Computed values

## Zr3Ge3N8 (No. 146)
PBE results
theoretical bandgap energy: 1.17 eV

## BVO4 (No. 82)
MS2 results
conduction-band effective mass: 2.61 m_0

## ZrS2, sheet
r2SCAN+rVV10 results
EA: 5.25 eV

## Ca4PBiO (I4mm)
PBE results
incompressibility: 48 GPa

## Ga6Al2TeSe7 (No. 156)
r²SCAN results
conduction-band effective mass: 0.46 m_0

## CdZnSeS (Pmm2), -1% biaxial strain in the (001) plane
PBE results
maximum first-shell Zn–neighbour separation r_max: 2.480 angstrom
lattice strain perpendicular to the (001) planes: 1.235 %

## NbSn2S5Se (No. 156)
PBE+D3(BJ) results
theoretical bandgap energy: 0.00 eV

## Co3NiSi8 (C2/m), +1% uniaxial strain along [100]
PET-OMat-S (machine-learned potential) results
energy relative to the unstrained structure: 0.682 meV/atom
uniaxial stress σ (positive in tension): 1.645 GPa